r2SCAN+SOC run on Cd5ZnHg4S6Te4 in Cm (remark: doubtful: it includes the strain energy of another functional's geometry) finished: energy of mixing from Hg2Cd3S3Te2 and Hg2Zn3S3Te2 in the R3m structure = -10.54 meV/atom
MS0 run on Cd3Zn3Hg4S6Te4 in Cm (remark: doubtful: it includes the strain energy of another functional's geometry) finished: energy of mixing from Hg2Cd3S3Te2 and Hg2Zn3S3Te2 in the R3m structure = 1.692 meV/atom